* Nb2TiTaO8 in Cm: DFT (PBEsol) calculated band gap 0.00 eV
* Mg₂AsTe₂ in P6₃/mmc, #194, at 6 GPa: DFT (PBE) calculated band gap 0.00 eV